Calculated properties

| Crystal | Space group | Case | Theory | Result |
|---|---|---|---|---|
| IrMn₃Ag₂ | Pm, no. 6 | - | PBEsol | D(E) averaged from about 0.2 eV below to about 0.2 eV above E_F 0.718 states/eV per atom; near-E_F spin polarization -8.52 %; largest local spin magnetic moment μ_spin 3.652 μB |
| Be3CdHg3S7 | R3m | +0.5% uniaxial strain along [0001] | PBEsol | V/N 20.1 Å³ per atom |
| Mg6SnO8 | Fm-3m | - | rigid-ion Morse (force field) | polycrystalline P-wave velocity 7.589 km/s; polycrystalline transverse sound velocity 4.339 km/s; Debye temperature from elastic wave velocities 652.8 K |
| C₁₀H₈BrN₃O₂ | P2₁/m, no. 11 | - | r2SCAN+D3(BJ) | formation enthalpy -0.07 eV atom⁻¹ |
| SrCuCrS₃ | Cmcm, no. 63 | 120° spiral magnetic order | PBEsol | net magnetic moment μ 0.00 μ_B/atom |
| CuNb₁₃O₃₃ | C2/m, no. 12 | (100) plane strained biaxially by +3% | HSE06 | calculated band gap 2.09 eV |
| HfCuSiAs | P4/nmm, no. 129 | +2.25% shear, axes [001] and [100] | WC | D(E) averaged from about 0.2 eV below to about 0.2 eV above E_F 0.181 states/eV per atom |
| Nb2In | I4/mmm | - | PET-OMAD-S (machine-learned potential) | bulk modulus K 134 GPa |
| La₂Co₂Ga | R3̄m, no. 166 | at the lattice parameters of La₂Co₂Si | r2SCAN+rVV10 | D(E) averaged from about 0.2 eV below to about 0.2 eV above E_F 1.009 states/eV per atom |
| Ra₂Sr₂SiGe | P4̄m2, no. 115 | - | r²SCAN | formation enthalpy -0.41 eV atom⁻¹ |
| Au₂Cu₂O₃ | I4₁/amd, no. 141 | - | PBEsol+U | near-E_F spin polarization -24.34 % |
| LaMoO₄ | C2/c, no. 15 | - | vdW-DF2 | D(E) averaged from about 0.4 eV below to about 0.4 eV above E_F 0.301 states/eV per atom; near-E_F spin polarization 81.21 %; largest local spin magnetic moment μ_spin 0.747 μB |